Computed values

DFT (r2SCAN) predicts that orthorhombic LaMg (space group Cmcm) (remark: without LO-TO splitting) has a highest zone-center phonon of 245 cm-1.
hybrid DFT (HSE06) gives hexagonal Ca3SeC3 (space group P-6m2) a calculated band gap of 1.96 eV.
WC gives rhombohedral NaLi2BiCl6 (space group R3) a volume of 23.5 Å³/atom.
DFT-PBEsol gives tetragonal LaAgSi (space group I41md) (on the lattice of LaZnSi) (remark: without LO-TO splitting) a highest zone-center phonon of 345 cm-1.
SCAN+rVV10 gives hexagonal SrHOBr (space group P63mc) an electron effective mass of 0.36 m_e.
r2SCAN+D3(BJ) predicts that RaBi2O6 (space group P-31m) has a volume of 17.9 Å³/atom.
GW (G0W0 from r2SCAN) gives tetragonal ScCuO2 (space group P-421m) a calculated band gap of 1.77 eV. As measured, ScCuO2 (phase not stated) has an optical gap of 3.3 eV.
DFT (LDA) predicts that tetragonal MgBeSe2 (space group I-42d) has a static dielectric constant of 8.0.